Crystal & System & Functional & Remark & Result \\
\hline
reaction of HF with Ga(OH)2(H2O)–PH2 (model compound for GaP) that cleaves the Ga–P linkage in aqueous solution & 4 further explicit waters, etchant at 1 mol/L, an alternative to the lowest path found, a path on which the metal first binds the new group & ωB97M-V/C-PCM//B3LYP-D4 & this method missed its lab check; the metal has fewer neighbors than in many solids, so may react far more easily than its film; the metal may hold too few waters; ωB97M-V's barriers on metals are below measured ones & effective activation Gibbs energy at 25 °C (maximum rise above the lowest preceding minimum, reactants included) 74.9 kJ mol⁻¹ \\
the aqueous cleavage of the Hf-N bond of Hf(NH2)3-NHHf(NH2)3 (a cluster model of a nitrogen-rich nitride of Hf) by HCl & 3 further explicit waters, etchant at 1 mol/L, its parts already together, a path on which the metal first binds the new group & ωB97M-V/SMD//B3LYP-D4 & this method missed its lab check; rough, as its top isn't a saddle; the metal has fewer neighbors than in many solids, so may react far more easily than its film; the metal may hold too few waters; ωB97M-V's barriers on metals are below measured ones; forms with a further bridge, which can be much lower, were left out & effective activation Gibbs energy at 25 °C (maximum rise above the lowest preceding minimum, reactants included) 59.2 kJ mol⁻¹; log10 of the pseudo-first-order Eyring rate constant per bond in s⁻¹ at 25 °C and 1 mol/L preassociated etchant 2.4 \\
the aqueous cleavage of the B-O bond of B(OH)2-OPO(OH)2 (a cluster model of borophosphosilicate glass) by OH⁻ & 3 further explicit waters, etchant at 1 mol/L, associative path & ωB97M-V/SMD//B3LYP-D4 & this method missed its lab check & effective activation Gibbs energy at 25 °C (maximum rise above the lowest preceding minimum, reactants included) 23.8 kJ mol⁻¹; base-10 logarithm of the per-bond Eyring rate in s⁻¹ at 25 °C and an etchant concentration of 1 mol L⁻¹ 8.6 \\
the aqueous cleavage of the Si-O bond of Si(OH)2F-OSiH3 (a cluster model of SiO2) by HCl & 3 further explicit waters, etchant at 1 mol/L, its parts already together, a second alternative to the lowest path found, associative path & LC-ωPBE-D3(BJ)/SMD//B3LYP-D4 & this method missed its lab check & effective activation Gibbs energy at 25 °C (maximum rise above the lowest preceding minimum, reactants included) 86.9 kJ mol⁻¹ \\
the aqueous cleavage of the Si-O bond of Si(OSi(OH)3)F2-OSi(OH)3 (a cluster model of SiO2) by OH⁻ & 3 further explicit waters, etchant at 1 mol/L, associative path & ωB97M-V/SMD//B3LYP-D4 & this method missed its lab check & effective activation Gibbs energy at 25 °C (maximum rise above the lowest preceding minimum, reactants included) 51.1 kJ mol⁻¹; base-10 logarithm of the per-bond Eyring rate in s⁻¹ at 25 °C and an etchant concentration of 1 mol L⁻¹ 3.8 \\
Ge-Si bond breaking by H2O, with assistance from H3PO4, in the water-solvated Ge(SiH3)(OH)2-SiH3 cluster model of SiGe & 3 further explicit waters, etchant at 1 mol/L, direct path with no adduct & ωB97M-V/SMD//B3LYP-D4 & this method missed its lab check; a lower path may exist; ωB97M-V's barriers for Ge and SiGe are far above those from measured etch rates & effective activation Gibbs energy at 25 °C (maximum rise above the lowest preceding minimum, reactants included) 174.6 kJ mol⁻¹; base-10 logarithm of the per-bond Eyring rate in s⁻¹ at 25 °C and an etchant concentration of 1 mol L⁻¹ -17.8; log10 of the dilute-limit bimolecular TST rate constant per bond in M⁻¹ s⁻¹ at 25 °C -17.8 \\
Si-C bond breaking in the Si(OH)3-CH2SiH3 model cluster for SiC or SiCO (etchant: HF, solvent: water) & 4 further explicit waters, etchant at 1 mol/L, dissociative path & PBE0-D3(BJ)/SMD//B3LYP-D4 & this method missed its lab check & effective activation Gibbs energy at 25 °C (maximum rise above the lowest preceding minimum, reactants included) 152.2 kJ mol⁻¹; base-10 logarithm of the per-bond Eyring rate in s⁻¹ at 25 °C and an etchant concentration of 1 mol L⁻¹ -13.9 \\
Si-N bond breaking by H2O, with assistance from H3PO4, in the water-solvated Si(NH2)3-NHSi(CH3)3 cluster model of SiCN & 3 further explicit waters, etchant at 1 mol/L, an alternative to the lowest path found, associative path & r²SCAN-D4/SMD//B3LYP-D4 & this method missed its lab check; ωB97M-V's Si-N barriers are far below those from measured etch rates & effective activation Gibbs energy at 25 °C (maximum rise above the lowest preceding minimum, reactants included) 91.7 kJ mol⁻¹ \\
the aqueous cleavage of the Si-N bond of Si(NH2)2F-NHSiH3 (a cluster model of silicon nitride) by water (helped by ethylenediamine) & 3 further explicit waters, etchant at 1 mol/L, associative path & r²SCAN-D4/SMD//B3LYP-D4 & this method missed its lab check; probably overstates the barrier, as another protonated group would leave first; ωB97M-V's Si-N barriers are far below those from measured etch rates & ΔG‡ at 25 °C (maximum rise in G from the reactants or any prior on- or off-path minimum) 45.9 kJ mol⁻¹; base-10 logarithm of the per-bond Eyring rate in s⁻¹ at 25 °C and an etchant concentration of 1 mol L⁻¹ 4.8 \\
HF2⁻-mediated Si–N bond breaking in the Si(NH2)3-N(SiH3)2 cluster model of silicon nitride in water & 3 further explicit waters, etchant at 1 mol/L, an alternative to the lowest path found, associative path & ωB97M-V/C-PCM//B3LYP-D4 & this method missed its lab check; ωB97M-V's Si-N barriers are far below those from measured etch rates & effective activation Gibbs energy at 25 °C (maximum rise above the lowest preceding minimum, reactants included) 84.9 kJ mol⁻¹ \\
Si-C bond oxidation by H2SO5(aq) (low-k organosilicate, cluster model SiF3-CH3) & 3 further explicit waters, etchant at 1 mol/L, its parts already together, an alternative to the lowest path found, one-step oxidation & ωB97M-V/C-PCM//B3LYP-D4 & this method missed its lab check; probably too high, as this functional overestimates saddles with a long O-O bond & effective activation Gibbs energy at 25 °C (maximum rise above the lowest preceding minimum, reactants included) 186.8 kJ mol⁻¹ \\
the aqueous cleavage of the Si-O bond of Si(OSiH3)3-OH (a cluster model of SiO2) by water & 3 further explicit waters, in pure water, associative path & ωB97M-V/SMD//B3LYP-D4 & this method missed its lab check & effective activation Gibbs energy at 25 °C (maximum rise above the lowest preceding minimum, reactants included) 81.7 kJ mol⁻¹; common logarithm of the transition-state theory (TST) rate per bond per second in pure water at 25 °C -1.5 \\
reaction of HF with Ga(OH)2(H2O)–AsH2 (model compound for GaAs) that cleaves the Ga–As linkage in aqueous solution & 3 further explicit waters, etchant at 1 mol/L, a path on which the metal first binds the new group & DLPNO-CCSD(T)/CBS//B3LYP-D4 plus ωB97M-V/SMD solvation & this method missed its lab check; the metal has fewer neighbors than in many solids, so may react far more easily than its film; the metal may hold too few waters; ωB97M-V's barriers on metals are below measured ones & effective activation Gibbs energy at 25 °C (maximum rise above the lowest preceding minimum, reactants included) 86.6 kJ mol⁻¹; base-10 logarithm of the per-bond Eyring rate in s⁻¹ at 25 °C and an etchant concentration of 1 mol L⁻¹ -2.4 \\
hydrolysis of the Ge–Si bond in the SiGe cluster model Ge(SiH3)F2-SiH3 by H2O in aqueous solution & 3 further explicit waters, in pure water, direct path with no adduct & ωB97M-V/C-PCM//B3LYP-D4 & this method missed its lab check; ωB97M-V's barriers for Ge and SiGe are far above those from measured etch rates & effective activation Gibbs energy at 25 °C (maximum rise above the lowest preceding minimum, reactants included) 172.1 kJ mol⁻¹; common logarithm of the transition-state theory (TST) rate per bond per second in pure water at 25 °C -17.4 \\
the aqueous cleavage of the Si-O bond of Si(CH3)(OH)2-OSi(OH)3 (a cluster model of a low-k organosilicate) by HF & 3 further explicit waters, etchant at 1 mol/L, associative path & PBE0-D3(BJ)/SMD//B3LYP-D4 & this method missed its lab check & effective activation Gibbs energy at 25 °C (maximum rise above the lowest preceding minimum, reactants included) 71.7 kJ mol⁻¹; base-10 logarithm of the per-bond Eyring rate in s⁻¹ at 25 °C and an etchant concentration of 1 mol L⁻¹ 0.2 \\
Si-N bond breaking by H2O, with assistance from H3PO4, in the water-solvated Si(CH2SiH3)(OH)2-NHSiH3 cluster model of SiCN & 3 further explicit waters, etchant at 1 mol/L, associative path & r²SCAN-D4/SMD//B3LYP-D4 & this method missed its lab check; ωB97M-V's Si-N barriers are far below those from measured etch rates & effective activation Gibbs energy at 25 °C (maximum rise above the lowest preceding minimum, reactants included) 38.7 kJ mol⁻¹; base-10 logarithm of the per-bond Eyring rate in s⁻¹ at 25 °C and an etchant concentration of 1 mol L⁻¹ 6.0 \\
aqueous cleavage of the Si-H bond of Si(SiH3)3-H (a cluster model of silicon) by HF with H3O⁺ & 3 further explicit waters, etchant at 1 mol/L, its parts already together, direct path with no adduct & ωB97M-V/SMD//B3LYP-D4 & this method missed its lab check & effective activation Gibbs energy at 25 °C (maximum rise above the lowest preceding minimum, reactants included) 113.8 kJ mol⁻¹; log10 of the pseudo-first-order Eyring rate constant per bond in s⁻¹ at 25 °C and 1 mol/L preassociated etchant -7.1 \\
Ge–O bond cleavage in Ge(OH)3-OSi(OH)3 (a cluster model of SiGe oxide) by HCl in aqueous solution & 3 further explicit waters, etchant at 1 mol/L, its parts already together, an alternative to the lowest path found, associative path & r²SCAN-D4/SMD//B3LYP-D4 & this method missed its lab check & effective activation Gibbs energy at 25 °C (maximum rise above the lowest preceding minimum, reactants included) 25.3 kJ mol⁻¹ \\
reaction [SiF3–OB(OH)3]⁻(aq) + OH⁻(aq) (Si–O cleavage, borosilicate glass cluster model) & 3 further explicit waters, etchant at 1 mol/L, associative path & PBE0-D3(BJ)/SMD//B3LYP-D4 & this method missed its lab check; continuum solvation is poor at so high a charge & effective activation Gibbs energy at 25 °C (maximum rise above the lowest preceding minimum, reactants included) 60.8 kJ mol⁻¹; base-10 logarithm of the per-bond Eyring rate in s⁻¹ at 25 °C and an etchant concentration of 1 mol L⁻¹ 2.1 \\
the aqueous cleavage of the Si-N bond of Si(NH2)2F-NH2 (a cluster model of silicon nitride) by acid hydrolysis with H3O⁺ & 3 further explicit waters, etchant at 1 mol/L, a second alternative to the lowest path found, associative path & LC-ωPBE-D3(BJ)/SMD//B3LYP-D4 & this method missed its lab check; ωB97M-V's Si-N barriers are far below those from measured etch rates & effective activation Gibbs energy at 25 °C (maximum rise above the lowest preceding minimum, reactants included) 57.5 kJ mol⁻¹ \\
Si-Cl bond cleavage in SiH(SiH3)2-Cl (cluster model of halogen-etched Si) by aqueous HF2⁻ & 3 further explicit waters, etchant at 1 mol/L, associative path & LC-ωPBE-D3(BJ)/SMD//B3LYP-D4 & this method missed its lab check; rough, as its top isn't a saddle & effective activation Gibbs energy at 25 °C (maximum rise above the lowest preceding minimum, reactants included) 40.1 kJ mol⁻¹; base-10 logarithm of the per-bond Eyring rate in s⁻¹ at 25 °C and an etchant concentration of 1 mol L⁻¹ 5.8 \\
oxidation of the Si–Ge bond in SiGe (modeled by the cluster Si(GeH3)(OH)2-GeH3) by H2O2 combined with HCl in aqueous solution & 3 further explicit waters, etchant at 1 mol/L, its parts already together, multistep oxidation & r²SCAN-D4/SMD//B3LYP-D4 & this method missed its lab check; ωB97M-V's barriers for Ge and SiGe are far above those from measured etch rates & effective activation Gibbs energy at 25 °C (maximum rise above the lowest preceding minimum, reactants included) 50.8 kJ mol⁻¹; log10 of the pseudo-first-order Eyring rate constant per bond in s⁻¹ at 25 °C and 1 mol/L preassociated etchant 3.9 \\
aqueous cleavage of the Si-O bond of Si(OH)3-OSiH3 (a cluster model of SiO2) by water (helped by NH4⁺) & 3 further explicit waters, etchant at 1 mol/L, an alternative to the lowest path found, associative path & ωB97M-V/SMD//B3LYP-D4 & this method missed its lab check & effective activation Gibbs energy at 25 °C (maximum rise above the lowest preceding minimum, reactants included) 86.5 kJ mol⁻¹ \\
the aqueous cleavage of the Ge-O bond of GeCl3-OGeH3 (a cluster model of GeO2) by HF2⁻ & 3 further explicit waters, etchant at 1 mol/L, an alternative to the lowest path found, associative path & PBE0-D3(BJ)/SMD//B3LYP-D4 & this method missed its lab check; rough, as a constrained structure stands in for a saddle & effective activation Gibbs energy at 25 °C (maximum rise above the lowest preceding minimum, reactants included) 43.5 kJ mol⁻¹ \\
aqueous cleavage of the Si-O bond of Si(OSi(OH)3)2F-OSi(OH)3 (a cluster model of SiO2) by water & 3 further explicit waters, in pure water, an alternative to the lowest path found, associative path & r²SCAN-D4/SMD//B3LYP-D4 & this method missed its lab check & effective activation Gibbs energy at 25 °C (maximum rise above the lowest preceding minimum, reactants included) 69.1 kJ mol⁻¹ \\
the aqueous cleavage of the Si-O bond of Si(OSiH3)2F-OSiH3 (a cluster model of SiO2) by two HF & 3 further explicit waters, etchant at 1 mol/L, its parts already together, an alternative to the lowest path found, associative path & ωB97M-V/SMD//B3LYP-D4 & this method missed its lab check & effective activation Gibbs energy at 25 °C (maximum rise above the lowest preceding minimum, reactants included) 57.7 kJ mol⁻¹ \\
aqueous cleavage of the Si-O bond of Si(C3H7)(OH)2-OSiH3 (a cluster model of a low-k film or a silane's monolayer) by OH⁻ & 3 further explicit waters, etchant at 1 mol/L, associative path & r²SCAN-D4/SMD//B3LYP-D4 & this method missed its lab check & effective activation Gibbs energy at 25 °C (maximum rise above the lowest preceding minimum, reactants included) 60.9 kJ mol⁻¹; base-10 logarithm of the per-bond Eyring rate in s⁻¹ at 25 °C and an etchant concentration of 1 mol L⁻¹ 2.1 \\
Si-Ge bond oxidation in an aqueous medium with H2O2 as the oxidizing agent (SiGe represented by a Si(GeH3)3-GeH3 cluster) & 3 further explicit waters, etchant at 1 mol/L, multistep oxidation & ωB97M-V/C-PCM//B3LYP-D4 & this method missed its lab check; ωB97M-V's barriers for Ge and SiGe are far above those from measured etch rates & effective activation Gibbs energy at 25 °C (maximum rise above the lowest preceding minimum, reactants included) 139.1 kJ mol⁻¹; base-10 logarithm of the per-bond Eyring rate in s⁻¹ at 25 °C and an etchant concentration of 1 mol L⁻¹ -11.6 \\
H3PO4-induced Si-Br cleavage in Si(SiH3)3-Br (halogen-etched Si cluster model, aqueous) & 3 further explicit waters, etchant at 1 mol/L, associative path & r²SCAN-D4/SMD//B3LYP-D4 & this method missed its lab check; rough, as its top isn't a saddle & effective activation Gibbs energy at 25 °C (maximum rise above the lowest preceding minimum, reactants included) 50.7 kJ mol⁻¹; base-10 logarithm of the per-bond Eyring rate in s⁻¹ at 25 °C and an etchant concentration of 1 mol L⁻¹ 3.9 \\
aqueous Y(OH)F(H2O)-OY(OH)2(H2O) + H2O2 reaction (Y–O cleaved, etchant O–O bond preserved, Y2O3 cluster model) & 3 further explicit waters, etchant at 1 mol/L, an alternative to the lowest path found, a path on which the metal first binds the new group & ωB97M-V/C-PCM//B3LYP-D4 & this method missed its lab check; the metal has fewer neighbors than in many solids, so may react far more easily than its film; the metal may hold too few waters; ωB97M-V's barriers on metals are below measured ones; forms with a further bridge, which can be much lower, were left out & effective activation Gibbs energy at 25 °C (maximum rise above the lowest preceding minimum, reactants included) 75.8 kJ mol⁻¹ \\
aqueous cleavage of the Si-O bond of Si(OH)-O at a bridgehead of the cage Si(OSiH2O)3SiH (a cluster model of SiO2) by HF with H3O⁺ & 3 further explicit waters, etchant at 1 mol/L, its parts already together, associative path & ωB97M-V/SMD//B3LYP-D4 & this method missed its lab check & effective activation Gibbs energy at 25 °C (maximum rise above the lowest preceding minimum, reactants included) 69.9 kJ mol⁻¹; log10 of the pseudo-first-order Eyring rate constant per bond in s⁻¹ at 25 °C and 1 mol/L preassociated etchant 0.5 \\
HF2⁻-mediated Si–N bond breaking in the Si(NH2)2F-NHSiH3 cluster model of silicon nitride in water & 4 further explicit waters, etchant at 1 mol/L, associative path & LC-ωPBE-D3(BJ)/SMD//B3LYP-D4 & this method missed its lab check; probably overstates the barrier, as another protonated group would leave first; another path, with a much lower barrier, may be taken instead; ωB97M-V's Si-N barriers are far below those from measured etch rates & effective activation Gibbs energy at 25 °C (maximum rise above the lowest preceding minimum, reactants included) 51.0 kJ mol⁻¹; base-10 logarithm of the per-bond Eyring rate in s⁻¹ at 25 °C and an etchant concentration of 1 mol L⁻¹ 3.9 \\